formula & symmetry & case & method & remark & surface energy [J/m²] \\
\hline
intermetallic ZrIr2In(100) & #139 & d_slab = 6.4 Å & DFT-LDA & doubtful: it includes the strain energy of another functional's geometry & 2.3 \\
In2S & P31m & (10-10) surface, 22.8 Å film & DFT-LDA & doubtful: it includes the strain energy of another functional's geometry & 0.5 \\
intermetallic VPd3(0001) & #194 & d_slab = 4.4 Å & HISS & doubtful: it includes the strain energy of another functional's geometry & 1.2 \\
MgRh2Bi4 & R-3m & (10-11) surface, 11.6 Å film & r²SCAN & - & 0.7 \\
iron hafnium silicide (Fe2HfSi2) & #57 & (010) face, d_slab = 13.9 Å & vdW-DF-C09 & doubtful: it includes the strain energy of another functional's geometry & 2.9 \\
cesium magnesium chloride (Cs2MgCl4) & #139 & (100) face, d_slab = 10.1 Å & TPSS & doubtful: it includes the strain energy of another functional's geometry & 0.1 \\
intermetallic La2Rh2Au(100) & #127 & d_slab = 3.7 Å & HSE & doubtful: it includes the strain energy of another functional's geometry & 1.0 \\
zirconium carbide (Zr6C5) & #12 & (110) face, d_slab = 9.5 Å & GGA-PBEsol & - & 2.6 \\
Ti3CoPd2 & P4/mmm & (110) surface, 7.9 Å film & EAM (force field) & - & 1.6 \\
intermetallic FeCo3Pd3(100) & #44 & d_slab = 6.6 Å & HSE & doubtful: it includes the strain energy of another functional's geometry & 1.7 \\
hafnium zirconium molybdenum carbide (HfZr2MoC4) & #160 & (11-20) face, d_slab = 8.1 Å & r2SCAN+SOC & doubtful: it includes the strain energy of another functional's geometry & 3.1 \\
mercury zinc telluride (HgZnTe2) & #31 & (100) face, d_slab = 4.4 Å & GGA-PBEsol & - & 0.2 \\
Ta4Mo & R-3m & (10-11) surface, 11.5 Å film & DFT-LDA & doubtful: it includes the strain energy of another functional's geometry & 3.2 \\
La2Ni & C2/m & (110) surface, 7.0 Å film & PET-OMat-S (machine-learned potential) & doubtful: the cells may differ in a second way, such as a distortion that only some of them made, so their differences needn't come from the stated change & 0.6 \\
intermetallic CaYAuAg(110) & #216 & d_slab = 7.6 Å & rMS-RPBEl & doubtful: it includes the strain energy of another functional's geometry & 0.8 \\
intermetallic Mg2CoSn(0001) & #194 & d_slab = 8.6 Å & GGA-PBEsol & - & 0.9 \\
intermetallic NbW3Mo6(100) & #11 & d_slab = 14.9 Å & PET-OMAD-S (machine-learned potential) & - & 3.3 \\
RuCo2GeSi2 & P4mm & (110) surface, 4.1 Å film & GGA-PBEsol & - & 1.4 \\
Ag2InBS4 & I-4 & (100) surface, 13.9 Å film & GGA-PBEsol & - & 0.7 \\
titanium iridium oxide (TiIrO4) & #31 & (010) face, d_slab = 9.1 Å & OFR2 & doubtful: it includes the strain energy of another functional's geometry & 1.1 \\
RuNi2Al3 & P4/mmm & (101) surface, 11.2 Å film & DFT-LDA & doubtful: it includes the strain energy of another functional's geometry & 2.7 \\
CaNiSiGe2 & I4mm & (100) surface, 4.2 Å film & DFT-LDA & doubtful: it includes the strain energy of another functional's geometry & 1.1 \\
tungsten molybdenum silicide (WMoSi2) & #99 & (110) face, d_slab = 11.2 Å & PET-OMat-S (machine-learned potential) & - & 2.2 \\
yttrium ruthenium phosphide (YRu4P2) & #136 & (001) face, d_slab = 3.7 Å & GGA-PBEsol & - & 2.4 \\
MgScRhPd & F-43m & (110) surface, 8.9 Å film & BLYP & doubtful: it includes the strain energy of another functional's geometry & 1.0 \\
intermetallic WRh4Pt4(001) & #139 & d_slab = 5.8 Å & MACE-MPA-0 (machine-learned potential) & - & 2.3 \\
intermetallic AuCu2Zn(110) & #47 & d_slab = 4.4 Å & r2SCAN+SOC & doubtful: it includes the strain energy of another functional's geometry & 1.1 \\
Mg2CuNiGe2 & Ibam & (010) surface, 12.3 Å film & r²SCAN & - & 0.9 \\
intermetallic Pt7Pd2(0001) & #162 & d_slab = 6.8 Å & r²SCAN & - & 1.6 \\
Mg2Cd2Se3Te & R3m & (11-20) surface, 4.3 Å film & MACE-MPA-0+D3(BJ) (machine-learned potential) & - & 0.4 \\
lanthanum tantalum silicide (LaTaSi3) & #194 & (11-20) face, d_slab = 9.3 Å & optB88-vdW & doubtful: it includes the strain energy of another functional's geometry & 1.7 \\
intermetallic Nb2RhAu2(110) & #71 & d_slab = 9.3 Å & WC & doubtful: it includes the strain energy of another functional's geometry & 1.9 \\